Calculated properties

Task: estimate the r2SCAN+rVV10 with HSE06 band edges result for GaAs(110) (F-43m) on a Ga₂AsP(100) (P-4m2) [zincblende (110)] substrate, lattice match 3 (remark: this method missed its lab check).
Answer: VBO (GaAs relative to Ga₂AsP) 0.17 eV and CBO (GaAs relative to Ga₂AsP) -0.28 eV

Q: What does r2SCAN+rVV10 with HSE06 band edges give for InGaP₂(100) (P-4m2) [zincblende (110)] on a BaTiO₃(110) (P4mm) substrate?
A: The VBO (InGaP₂ relative to BaTiO₃) is 3.17 eV and the CBO (InGaP₂ relative to BaTiO₃) is 1.67 eV.